Within r2SCAN ΔSCF on HSE06 geometries, a Si atom (bonded to 2 O at 1.62 to 1.67 Å and 1 N at 1.75 Å; 1.4 Å from the defect's centre; 3.4 Å into the amorphous Si4O5N2 from the interface) at an O vacancy (charge 0; 4.7 Å into the amorphous Si4O5N2 from the interface) in a stack of Si4O5N2 on Si(001) (remark: atoms' shifts narrowly missed their lab check; one small model of the interface; a final state kept from drawing electrons into an empty level; the frozen core made Si's shifts 12% too large in test molecules; includes this model's interface dipole) is found to have a core-level Si 2p binding-energy shift (relative to the mean line inside the Si without the defect) of 2.92 eV.

Within r2SCAN ΔSCF, a calcium atom occupying a silicon lattice site (CaSi) in 4H-SiC (space group P6_3mc) (4H polytype, charge -2, on the Si site with 4 C at 1.88 to 1.89 Å, atom: Si with 4 C at 1.79 to 1.93 Å, 3.1 Å from the defect) (remark: such values missed their lab check; the frozen core may make Si's shifts 10 to 20% too large) is found to have a core-level Si 2p binding-energy shift (relative to the same site in the perfect crystal) of -1.02 eV, a core-level Si 2p binding-energy shift (relative to the mean over Si's sites in the perfect crystal) of -1.00 eV, an initial-state part of the Si 2p shift (relative to the same site in the perfect crystal) of -1.02 eV and a final-state (screening) part of the Si 2p shift (relative to the same site in the perfect crystal) of 0.00 eV.

A Si atom (bonded to 4 N at 1.66 to 1.76 Å; 3.4 Å from the defect's centre; 3.3 Å into the amorphous Si3N4 from the interface at the N face (000-1) of Al0.25Ga0.75N) at an N vacancy (charge -1; 4.0 Å into the amorphous Si3N4 from the interface at the N face (000-1) of Al0.25Ga0.75N) in a stack of Si3N4/Al0.25Ga0.75N (polar faces) was studied in HSE06 ΔSCF (remark: atoms' shifts narrowly missed their lab check; one small model of the interface; a bond of the stack has broken; the frozen core made Si's shifts 12% too large in test molecules), where its core-level Si 2p binding-energy shift (relative to the mean line inside the amorphous Si3N4 without the defect) equals -0.97 eV.

Within r2SCAN ΔSCF on HSE06 geometries, a Si atom (bonded to 3 O at 1.62 to 1.65 Å and 1 Si at 2.56 Å; 1.3 Å from the defect's centre; 1.7 Å into the amorphous SiO2 from the interface) at an O vacancy (charge 0; 2.2 Å into the amorphous SiO2 from the interface) in a stack of SiO2 on Si0.5Ge0.5(001) strained to Si (remark: atoms' shifts narrowly missed their lab check; one small model of the interface; the alloy is an ordered stand-in; the frozen core made Si's shifts 12% too large in test molecules; includes this model's interface dipole) is found to have a core-level Si 2p binding-energy shift (relative to the mean line inside the Si0.5Ge0.5 without the defect) of 3.25 eV.

An oxygen–silicon defect pair (ON–SiB) in cubic BN (space group F-43m) (charge 0, atom: Si with 1 O at 1.68 Å, 3 N at 1.73 to 1.91 Å and 1 B at 2.05 Å, part of the defect) was studied in HSE06 ΔSCF on r2SCAN geometries (remark: such values missed their lab check; the frozen core may make Si's shifts 10 to 20% too large), where its core-level Si 2p binding-energy shift (relative to Si on B's site at charge +1) equals -1.74 eV.

Within HSE06 ΔSCF, a Si atom (bonded to 1 O at 1.78 Å and 2 Si at 2.36 to 2.37 Å; 0.0 Å from the defect's centre; 0.3 Å into the Si from the interface) at a Si dangling bond (backed by two Si and one O) (charge -1; 0.3 Å into the Si from the interface) in a stack of HfSiO4/Si(001) (remark: atoms' shifts narrowly missed their lab check; one small model of the interface; the frozen core made Si's shifts 12% too large in test molecules) is found to have a core-level Si 2p binding-energy shift (relative to the same atom without the defect) of -1.49 eV.

Within HSE06 ΔSCF, a Si atom (bonded to 1 N at 1.75 Å, 1 S at 2.16 Å and 2 Si at 2.34 to 2.36 Å; bonded to the added S; 1.2 Å into the Si from the interface) at a regular Si-Si bond with added S (charge 0; 0.9 Å into the Si from the interface) in a stack of nitrided SiO2 on Si(001) (remark: atoms' shifts narrowly missed their lab check; one small model of the interface; the frozen core made Si's shifts 12% too large in test molecules) is found to have a core-level Si 2p binding-energy shift (relative to the same atom without the defect) of 0.38 eV.

A Si atom (bonded to 1 H at 1.48 Å and 3 C at 1.88 Å; bonded to the added H; 0.8 Å into the 4H-SiC from the interface at the Si face (0001) of 4H-SiC) at an O vacancy with added 2 H (charge +2; 1.3 Å into the amorphous SiO2 from the interface at the Si face (0001) of 4H-SiC) in a stack of nitrided SiO2 on the polar faces of 4H-SiC was studied in r2SCAN ΔSCF on HSE06 geometries (remark: atoms' shifts narrowly missed their lab check; one small model of the interface; the frozen core made Si's shifts 12% too large in test molecules), where its core-level Si 2p binding-energy shift (relative to the mean line inside the 4H-SiC without the defect) equals 0.74 eV.

A Si atom (bonded to 1 O at 1.70 Å and 2 Si at 2.41 to 2.43 Å; 3.9 Å from the defect's centre; 0.3 Å into the Si from the interface) at an O vacancy with added H (charge +1; 1.7 Å into the amorphous HfO2 from the interface) in a stack of HfO2/Si(001) was studied in HSE06 ΔSCF (remark: atoms' shifts narrowly missed their lab check; one small model of the interface; atoms move off their sites; the passivant doesn't stay bonded at the defect; the frozen core made Si's shifts 12% too large in test molecules), where its core-level Si 2p binding-energy shift (relative to the mean line inside the Si without the defect) equals 1.29 eV.

Within HSE06 ΔSCF, a Si atom (bonded to 3 N at 1.64 to 1.71 Å; 1.9 Å from the defect's centre; 4.5 Å into the amorphous Si3N4 from the interface at the N face (000-1) of GaN) at an N vacancy (charge +3; 5.3 Å into the amorphous Si3N4 from the interface at the N face (000-1) of GaN) in a stack of Si3N4/GaN (polar faces) (remark: atoms' shifts narrowly missed their lab check; one small model of the interface; includes a wider rearrangement of the stack; the frozen core made Si's shifts 12% too large in test molecules) is found to have a core-level Si 2p binding-energy shift (relative to the mean line inside the amorphous Si3N4 without the defect) of 1.25 eV.

A Si atom (bonded to 3 O at 1.65 to 1.70 Å and 1 Si at 2.36 Å; 1.3 Å from the defect's centre; 1.5 Å into the amorphous SiO2 from the interface) at an O vacancy (charge -2; 0.4 Å into the amorphous SiO2 from the interface) in a stack of SiO2 on Si3N4 was studied in r2SCAN ΔSCF on HSE06 geometries (remark: atoms' shifts narrowly missed their lab check; one small model of the interface; the carrier is trapped on other atoms nearby; the frozen core made Si's shifts 12% too large in test molecules), where its core-level Si 2p binding-energy shift (relative to the same atom without the defect) equals -2.52 eV.

A Si atom (bonded to 1 H at 1.47 Å and 3 O at 1.60 to 1.64 Å; bonded to the added H; 1.3 Å into the amorphous SiO2 from the interface) at an O vacancy with added 2 H (charge 0; 0.6 Å into the amorphous HfO2 from the interface) in a stack of amorphous HfO2 on amorphous SiO2 was studied in PBEsol ΔSCF on HSE06 geometries (remark: atoms' shifts narrowly missed their lab check; one small model of the interface; includes a wider rearrangement of the stack; the frozen core made Si's shifts 12% too large in test molecules), where its core-level Si 2p binding-energy shift (relative to the same atom without the defect) equals 0.07 eV, its initial-state part of the Si 2p shift (relative to the same atom without the defect) equals 0.24 eV and its final-state (screening) part of the Si 2p shift (relative to the same atom without the defect) equals -0.17 eV.